DFT results

N12-SX gives SrCa2Cd3Se6 in C2 (remark: doubtful: it includes the strain energy of another functional's geometry) an E_mix (ref. SrCa₅Se₆ and SrCd₅Se₆, both C2/m) of 20.11 meV per atom.